compound	system	functional	remark	result
isolated slab with 4 metal-atom layers built from bulk ferroelectric Pca21 Hf$_{0.5}$Zr$_{0.5}$O$_{2}$ in the (001) orientation	polar c axis, alternating Hf/Zr planes, (1×2) surface cell, 1 O²⁻ added to the positive face and as many removed from the negative face per 53 Å²	HSE06 on r2SCAN+rVV10 geometries	not checked against measurements; it may have no barrier to the lower form; only metastable; the k-mesh can miss a band edge	surface ionization energy at the positive end of the polarization 7.78 eV; depth of the conduction band minimum below the vacuum level of the positive polar face 3.22 eV; electron affinity (negative polarization face) 3.47 eV
isolated slab with 8 metal-atom layers built from bulk ferroelectric Pca21 ZrO$_{2}$ in the (011) orientation	polar axis along c, under -1.5% biaxial strain, clean surfaces	r2SCAN+rVV10	the same calculation in HSE06 missed its lab check; it may have no barrier to the lower form; only metastable; the k-mesh can miss a band edge	ionization energy from the bulk VBM at the positive polar surface 5.64 eV; IE from the bulk valence band edge (P⁻ face) 7.42 eV